Simulation summary

PET-OMat-S (machine-learned potential) gives RbGaAsH (space group P3m1) a bulk modulus K of 30 GPa.

SevenNet-0 (machine-learned potential) gives Mg4AuAg2 (space group No. 166) a bulk modulus K of 54 GPa.

PET-OMat-S (machine-learned potential) predicts that Ca4BiSe2I (space group No. 139) has a bulk modulus K of 36 GPa.

DFT (PBEsol) predicts that TiNiP (space group No. 194) has a bulk modulus K of 184 GPa.

EAM (force field) predicts that Zr4PdAu (space group Cmmm) has a bulk modulus K of 124 GPa.

PET-MAD-S 1.6 (machine-learned potential) predicts that V3Pd2 (space group No. 139) has a bulk modulus K of 167 GPa.

PET-OMAD-S (machine-learned potential) gives Ba2AuCu (space group No. 160) a bulk modulus K of 9 GPa.

AM05 predicts that NaLiAg2HfS4 (space group No. 111) has a bulk modulus K of 30 GPa.

PET-OMat-S (machine-learned potential) gives NbW2C2N (space group No. 38) a bulk modulus K of 355 GPa.

DFT (PBEsol) gives BiScS3 (space group No. 11) a bulk modulus K of 34 GPa.

PET-OMAD-S (machine-learned potential) gives ordered Sc0.6In0.4N (space group No. 139) a bulk modulus K of 187 GPa.

MACE-MPA-0 (machine-learned potential) gives Ga2Al2Te3SSe2 (space group P1) a bulk modulus K of 28 GPa.

rVV10 gives MnNi2O6 (space group No. 162) a bulk modulus K of 76 GPa.

rVV10 predicts that NbPt2S5Se (space group No. 156) has a bulk modulus K of 49 GPa.

DFT (PBEsol) predicts that Co2TaAl3 (space group No. 65) has a bulk modulus K of 170 GPa.

DFT (PBEsol) predicts that ordered Sr0.5Ca0.5NiAgSi2 (space group No. 21) has a bulk modulus K of 101 GPa.

DFT (PBEsol) gives MoNi (space group No. 11) a bulk modulus K of 264 GPa.

rVV10 predicts that ordered HfS2Br1.5Cl0.5 (space group No. 1) has a bulk modulus K of 25 GPa.

DFT (PBEsol) predicts that ScTlSe2 (space group P63/mmc) has a bulk modulus K of 49 GPa.

DFT-LDA predicts that Cu2HgSiSe4 (space group I-42m) has a bulk modulus K of 77 GPa.

PET-OMAD-S (machine-learned potential) gives ordered Mg0.5Zn0.5Se0.75Te0.25 (space group No. 8) a bulk modulus K of 49 GPa.

DFT (r2SCAN) predicts that Ti2MoRu (space group No. 225) has a bulk modulus K of 205 GPa.

MACE-MPA-0 (machine-learned potential) predicts that KTlS (space group No. 156) has a bulk modulus K of 16 GPa.

PET-OMat-S (machine-learned potential) predicts that HfVB4 (space group No. 47) (1 + 1 superlattice) has a bulk modulus K of 258 GPa.